1. tantalum at the coincidence-lattice interface between the (001) faces of Mo and TiN, substituting on the most compressed Mo site, one solute atom per 0.79 nm², matched at 8:9 surface cells, rotated by 45°, TiN strained by -0.7% and -0.7%: r²SCAN (remark: not checked against measurements; an idealized interface, with no sites tried inside the TiN) segregation energy from a substitutional site in bulk Mo (negative if bound) 0.43 eV